[r2SCAN] HfAlB4 (#191): resistivity times mean free path along worst axis = 12.9 ×10⁻¹⁶ Ω m²
[r2SCAN] Ba6RhAu3 (#14): resistivity times mean free path along worst axis = 82.7 ×10⁻¹⁶ Ω m²
[r2SCAN] Ag3Zn4In (Pmma): resistivity times mean free path along worst axis = 11.8 ×10⁻¹⁶ Ω m²
[r2SCAN] ErRhSi (#62): resistivity times mean free path along worst axis = 28.6 ×10⁻¹⁶ Ω m²
[r2SCAN] Ca4Ni3(CN)2C (#12): resistivity times mean free path along worst axis = 89.6 ×10⁻¹⁶ Ω m²
[r2SCAN] Mn2RuRh (#123): resistivity times mean free path along worst axis = 13.6 ×10⁻¹⁶ Ω m², spin polarisation of current = 27 %
[r2SCAN] La5Ru2Pt2 (Cmce): resistivity times mean free path along worst axis = 31.1 ×10⁻¹⁶ Ω m²
[r2SCAN] Gd3Ni13B2 (#191): resistivity times mean free path along worst axis = 20.3 ×10⁻¹⁶ Ω m², spin polarisation of current = -13 %